DFT results

LDA gives In4Ga2Sb5P (C2, no. 5) (remark: doubtful: it includes the strain energy of another functional's geometry) an energy relative to the composition-weighted average of In2GaSb3 and In2GaP3 in their C2/m forms of 4.606 meV/atom.